1. otherwise H-covered Si(111), gain peak (mostly the Si-H stretch of SiH bonded to two Cl and Si) in the infrared difference spectrum (after less before, reacting groups only, field normal to the surface, 20 cm-1 line width) of the step SiH2Cl2(g) → SiHCl2* + H* (at two neighbouring top atoms (bare Si and bare Si)), 1.2 nm² cell: r2SCAN+rVV10 (remark: not checked against measurements; this method's intensities are noisy on Si and Ge, and weak ones by twofold or more; the product may have lower forms) ΔI<sub>IR</sub> gained per cell (equal-height single line) 3.2 km/mol